| formula | symmetry | case | functional | remark | result |
|---|---|---|---|---|---|
| U2SO3Cl4 | R3m | - | HSE06+D3(BJ) | - | Voigt–Reuss–Hill shear modulus 17.57 GPa; VRH Young's modulus 43.25 GPa; ω_max(Γ) of the simulation cell 1066 cm^-1; polycrystalline Poisson's ratio ν (Hill average) 0.231 |
| cubic BaO6RuSrTi | F-43m, cubic | - | HSE06 | doubtful: the cell and its end members may not have kept one structure | E_mix (ref. Sr2TiRuO6 and Ba2TiRuO6, both Fm-3m) 6.133 meV/atom |
| tetragonal Al3La2Pt4Sn | P-4m2, tetragonal | point defect v_{Pt}⁰ (site 1 of 3), 30-atom supercell, referenced to the pure elements | rev-vdW-DF2 | doubtful: it includes the strain energy of another functional's geometry | defect formation energy 2.00 eV |
| rhombohedral In2NTi2 | R-3m, rhombohedral | - | r2SCAN | - | length of lattice vector a 3.131 Å; lattice parameter c 29.06 Å; mass per unit volume 6.852 g/cm³; avg. NN distance rNN 2.395 Å; smallest interatomic separation 2.106 Å |
| GaRhSe3 | - | point defect v_{Se}⁰ (next to 1 Ga and 3 Rh) in a sheet, 20-atom simulation cell | r2SCAN | - | height difference Δz between the highest and lowest atoms 6.871 Å; average nearest-neighbor outward relaxation at the defect site -0.166 Å; largest host-atom relaxation distance 0.613 Å |
| (100) tetragonal CuLaPdSn2 surface | P4/nmm, tetragonal | 9.0-Å-thick slab | r2SCAN+rVV10 | - | density of states within about 0.2 eV of the Fermi energy 0.601 states/eV per atom |
| orthorhombic Si6Ta5Ti5 | Amm2, orthorhombic | - | PBEsol | - | density of states within about 0.4 eV of the Fermi energy 0.716 states/eV per atom |
| cubic CrMoV2 | Fm-3m, cubic | - | MACE-MPA-0 (machine-learned potential) | - | formation energy per atom -0.07 eV per atom |
| corundum-type O3V2 | - | point defect Pb_{V}, substitution level 1/16 | r2SCAN | - | density of states within about 0.4 eV of the Fermi energy 0.411 states/eV per atom; electron spin polarization in an energy window around EF 99.54 %; total spin moment ms of the cell 29 μB; largest on-site spin moment 1.724 μB |
| tetragonal CuTi3 | P4/mmm, tetragonal | point defect v_{Ti}⁰ (next to 4 Cu and 8 Ti), 32-atom simulation cell | r2SCAN+rVV10 | doubtful: the average over energy may be far from the value at the Fermi level itself, and can even change the other way | density of states within about 0.4 eV of the Fermi energy 0.964 states/eV per atom |
| hexagonal Ca3Ga3Ge2Rh | P-62m, hexagonal | - | BEEF-vdW | doubtful: it includes the strain energy of another functional's geometry | formation energy per atom -0.57 eV per atom |
| CuBS2 | I-42d | Hg substituting for Cu, 1 in 8 | PBEsol | - | energy of substitution 3.03 eV |